The (11-20) surface of PbSn3O8 (R-3) was studied in r²SCAN+rVV10, where its surface energy per unit area equals 1.68 J m⁻².
Within r2SCAN, a BaIr<sub>2</sub>Si<sub>2</sub>(1 1 0) slab (P2<sub>1</sub>/c) is found to have a surface energy per unit area of 1.10 J m⁻².
Within r2SCAN, a SrCu<sub>4</sub>Zn<sub>2</sub>(1 1 0) slab (Pnma) is found to have a surface energy per unit area of 0.93 J m⁻².
Within r2SCAN, a (0 0 1) slab of La<sub>2</sub>O<sub>2</sub>(O<sub>2</sub>) (C2/m) is found to have a surface energy per unit area of 0.83 J m⁻².
Within r²SCAN+rVV10, a Cu<sub>4</sub>Mn<sub>13</sub>Al<sub>11</sub>Te<sub>32</sub>(0001) slab (P3m1) is found to have a surface energy per unit area of 0.16 J m⁻².
Within r²SCAN+rVV10, a CsGaTe<sub>2</sub>(1 0 0) slab (C2/c) is found to have a surface energy per unit area of 0.26 J m⁻².
an AlSnSbO<sub>6</sub>(11-22) slab (P312) was studied in r2SCAN, where its surface energy per unit area equals 1.63 J m⁻².
a GdFeNi<sub>2</sub>Cu<sub>2</sub>(0 1 0) slab (Cmmm) was studied in r2SCAN, where its surface energy per unit area equals 1.76 J m⁻².
an AuAlS<sub>2</sub>(1 0 1) slab (I-42d) was studied in r2SCAN, where its surface energy per unit area equals 0.17 J m⁻².
an IrPTe(0 0 1) slab (Pbca) was studied in r2SCAN, where its surface energy per unit area equals 0.74 J m⁻².
a Mo<sub>2</sub>CrHg<sub>3</sub>B<sub>6</sub>P<sub>12</sub>(0001) slab (P-62m) (spin-unpolarized) was studied in r2SCAN, where its surface energy per unit area equals 1.40 J m⁻².
Within r2SCAN, the (102) surface of Cu2GaAlSe4 (I-4) is found to have a surface energy per unit area of 0.51 J m⁻².